Simulation summary

When the reaction Si(nPr)(OMe)3 → Si(nPr)(OMe)2* + OMe* (Si(nPr)(OMe)3 = trimethoxy(propyl)silane) on bare TiN(100) (1.16 nm² cell, gas at 10 Pa) is calculated with transition-state theory on optB88-vdW//r2SCAN+rVV10 (remark: r2SCAN+rVV10 missed its lab check on sticking probabilities; crowded by its periodic images), the kB T² d ln k/dT for the reaction from the adsorbed state at 250 °C is 0.81 eV, the log10(k/s⁻¹) from the adsorbed state at 250 °C is 6.0, the common logarithm of the rate coefficient for the reverse process (per second) at 250 °C is 6.4 and the lg(rf / s⁻¹) per site, reverse reaction excluded, T = 250 °C is 4.2.

When the reaction PhPO3H2 → C6H6O3P* + H* (by O-H scission; PhPO3H2 = phenylphosphonic acid) on clean Ru(0001) (in-plane cell area 1.01 nm², pressure of the gas 10 Pa) is calculated with transition-state theory on optB88-vdW//r2SCAN+rVV10 (remark: r2SCAN+rVV10 missed its lab check on sticking probabilities), the kB T² d ln k/dT for the reaction from the adsorbed state at 250 °C is 0.15 eV, the log10(k/s⁻¹) from the adsorbed state at 250 °C is 11.2, the common logarithm of the rate coefficient for the reverse process (per second) at 250 °C is 0.6 and the decadic logarithm of the reaction probability per incident molecule at 250 °C is 0.0.

When the reaction O-H* + Mo(cht)(CO)3 → O-Mo(CO)3(cht·H)* (Mo(cht)(CO)3 = tricarbonyl(cycloheptatriene)molybdenum) at a full inhibitor layer of bis(dimethylamino)dimethylsilane (bound by SiMe2(NMe2)2 + H* → SiC4H12N* + C2H7N; 2.1 per nm²), less one molecule per cell, on a-SiO2 (4.1 OH/nm²) (in-plane cell area 1.45 nm², pressure of the gas 10 Pa) is calculated with transition-state theory on ωB97M-V//r2SCAN+rVV10 (remark: not checked against measurements; a lower path may exist; one patch of a glass that a learned potential made; the reference layer relaxed to a lower form; the slab has a lower form; with estimated vibrations), the kB T² d ln k/dT for the reaction from the adsorbed state at 250 °C is 1.47 eV, the log10(k/s⁻¹) from the adsorbed state at 250 °C is -1.6, the common logarithm of the rate coefficient for the reverse process (per second) at 250 °C is 3.1 and the lg(rf / s⁻¹) per site, reverse reaction excluded, T = 250 °C is -7.9.

When the reaction N-H* + Hf(NMe2)4 → N-Hf(NMe2)3* + HNMe2 (Hf(NMe2)4 = tetrakis(dimethylamido)hafnium) at a full inhibitor layer of butylamine (bound by BuNH2 → C4H11N*; 1.7 per nm²) on amorphous Si3N4 film surface with NH2 and NH site densities of 4.3 and 4.3 nm⁻², respectively (in-plane cell area 1.16 nm², pressure of the gas 10 Pa) is calculated with transition-state theory on r2SCAN+rVV10 (remark: not checked against measurements; its edge-sharing tetrahedra may be unusually reactive; one patch of a glass that a learned potential made; the reference layer relaxed to a lower form; the slab has a lower form; with estimated vibrations), the kB T² d ln k/dT for the reaction from the adsorbed state at 250 °C is 0.40 eV, the log10 of the attempt frequency for reaction from the adsorbed state in s⁻¹ at 250 °C is 13.1, the log10(k/s⁻¹) from the adsorbed state at 250 °C is 9.2, the common logarithm of the rate coefficient for the reverse process (per second) at 250 °C is 7.2 and the decadic logarithm of the reaction probability per incident molecule at 250 °C is -3.6.

We ran transition-state theory on rev-vdW-DF2//r2SCAN+rVV10 on the reaction OH* + aniline → NHPh* + H2O on a-Ta2O5 (4.7 OH/nm²) (in-plane cell area 1.27 nm², pressure of the gas 10 Pa) (remark: this method missed its lab check on sticking probabilities; one patch of a glass that a learned potential made; the slab has a lower form) and found that its kB T² d ln k/dT for the reaction from the adsorbed state at 250 °C is 1.22 eV, its log10(k/s⁻¹) from the adsorbed state at 250 °C is 0.9, its common logarithm of the rate coefficient for the reverse process (per second) at 250 °C is 10.6 and its decadic logarithm of the reaction probability per incident molecule at 250 °C is -5.4.

When the reaction Hf(NMe2)4 → C8H23HfN4* + H* (by C-H scission; Hf(NMe2)4 = tetrakis(dimethylamido)hafnium) at a full inhibitor layer of pyrrole (bound by pyrrole → C4H4N* + ½ H2; 4.0 per nm²) on clean Cu(111) (in-plane cell area 1.48 nm², pressure of the gas 10 Pa) is calculated with transition-state theory on r2SCAN+rVV10 (remark: not checked against measurements; the inhibitors move aside, over an unknown barrier; with estimated vibrations), the kB T² d ln k/dT for the reaction from the adsorbed state at 250 °C is 0.92 eV, the log10 of the attempt frequency for reaction from the adsorbed state in s⁻¹ at 250 °C is 9.9, the log10(k/s⁻¹) from the adsorbed state at 250 °C is 1.1, the common logarithm of the rate coefficient for the reverse process (per second) at 250 °C is 8.3 and the decadic logarithm of the reaction probability per incident molecule at 250 °C is -11.2.

We ran transition-state theory on r2SCAN+rVV10 on the reaction Ru(tmm)(CO)3 → Ru(tmm)(CO)2* + CO* (Ru(tmm)(CO)3 = tricarbonyl(trimethylenemethane)ruthenium) at a full inhibitor layer of butanal (bound by butanal → C4H7O* + ½ H2; 4.0 per nm²), less one molecule per cell, on clean W(110) (in-plane cell area 1.48 nm², pressure of the gas 10 Pa) (remark: not checked against measurements; from a constrained structure, not a true saddle; the inhibitors move aside, over an unknown barrier; the rate leaves out the wait in a deeper state, so may be far too fast; the top may be a constrained point on the way into the layer; with estimated vibrations) and found that its kB T² d ln k/dT for the reaction from the adsorbed state at 250 °C is 0.98 eV, its log10 of the attempt frequency for reaction from the adsorbed state in s⁻¹ at 250 °C is 13.5, its log10(k/s⁻¹) from the adsorbed state at 250 °C is 4.0, its common logarithm of the rate coefficient for the reverse process (per second) at 250 °C is -14.0 and its decadic logarithm of the reaction probability per incident molecule at 250 °C is -6.1.

We ran transition-state theory on HSE06-D3(BJ)//r2SCAN+rVV10 on the reaction O-H* + Mo(NMe2)4 → O-Mo(NMe2)3* + HNMe2 (Mo(NMe2)4 = tetrakis(dimethylamido)molybdenum) at a full inhibitor layer of acetylacetone (enol) (bound by Hacac + OH* → C5H7O2* + H2O; 3.6 per nm²) on amorphous Al2O3 with 7.2 OH per nm² (1.11 nm² cell, gas at 10 Pa) (remark: not checked against measurements; a surface atom is drawn up, over an unknown barrier; an unconfirmed saddle; one patch of a glass that a learned potential made; the slab has a lower form; with estimated vibrations) and found that its kB T² d ln k/dT for the reaction from the adsorbed state at 250 °C is 3.45 eV, its log10(k/s⁻¹) from the adsorbed state at 250 °C is -23.8, its common logarithm of the rate coefficient for the reverse process (per second) at 250 °C is 2.6 and its decadic logarithm of the reaction probability per incident molecule at 250 °C is -36.9.

We ran transition-state theory on ωB97M-V//r2SCAN+rVV10 on the reaction O-H* + Hf(NMe2)4 → O-Hf(NMe2)3* + HNMe2 (Hf(NMe2)4 = tetrakis(dimethylamido)hafnium) at a full inhibitor layer of (dimethylamino)trimethylsilane (bound by SiMe3(NMe2) + H* → SiC3H9* + C2H7N; 2.5 per nm²) on a-HfO2 (6.7 OH/nm²) (in-plane cell area 1.19 nm², pressure of the gas 10 Pa) (remark: not checked against measurements; one patch of a glass that a learned potential made; the top may be a constrained point on the way into the layer; with estimated vibrations) and found that its kB T² d ln k/dT for the reaction from the adsorbed state at 250 °C is 1.67 eV, its log10(k/s⁻¹) from the adsorbed state at 250 °C is -6.3 and its decadic logarithm of the reaction probability per incident molecule at 250 °C is -15.8.

We ran transition-state theory on optB88-vdW//r2SCAN+rVV10 on the reaction O-H* + MoO2Cl2 → O-MoO2Cl* + HCl at a full inhibitor layer of butylphosphonic acid (bound by BuPO3H2 + OH* → PC4H10O3* + H2O; 4.5 per nm²), less one molecule per cell, on hydroxylated monoclinic ZrO2(-111), with 4.5 bridging OH per nm² (1.33 nm² cell, gas at 10 Pa) (remark: not checked against measurements; from a constrained structure, not a true saddle; the reference layer relaxed to a lower form; with estimated vibrations) and found that its kB T² d ln k/dT for the reaction from the adsorbed state at 400 °C is 1.10 eV, its log10(k/s⁻¹) from the adsorbed state at 400 °C is 5.0 and its decadic logarithm of the reaction probability per incident molecule at 400 °C is -8.5.

When the reaction NH2* + BuSH → SBu* + NH3 (BuSH = butanethiol) on Si(100)-(2×1), with one NH2 and one H on each dimer, and every NH2 on the same side of the row (1.18 nm² cell, gas at 10 Pa) is calculated with transition-state theory on HSE06-D3(BJ)//r2SCAN+rVV10 (remark: r2SCAN+rVV10 missed its lab check on sticking probabilities), the kB T² d ln k/dT for the reaction from the adsorbed state at 250 °C is 0.52 eV, the log10(k/s⁻¹) from the adsorbed state at 250 °C is 5.1, the common logarithm of the rate coefficient for the reverse process (per second) at 250 °C is 4.1 and the decadic logarithm of the reaction probability per incident molecule at 250 °C is -6.5.

When the reaction O-[C3H9Si]* + HfCl4 → O-HfCl3* + [C3H9Si]Cl at a full inhibitor layer of (dimethylamino)trimethylsilane (bound by SiMe3(NMe2) + H* → SiC3H9* + C2H7N; 3.4 per nm²) on a-TiO2 (4.1 OH/nm²) (in-plane cell area 1.46 nm², pressure of the gas 10 Pa) is calculated with transition-state theory on optB88-vdW//r2SCAN+rVV10 (remark: not checked against measurements; from a constrained structure, not a true saddle; one patch of a glass that a learned potential made; the top may be a constrained point on the way into the layer; with estimated vibrations), the kB T² d ln k/dT for the reaction from the adsorbed state at 250 °C is 0.52 eV, the log10(k/s⁻¹) from the adsorbed state at 250 °C is 7.0 and the decadic logarithm of the reaction probability per incident molecule at 250 °C is -4.7.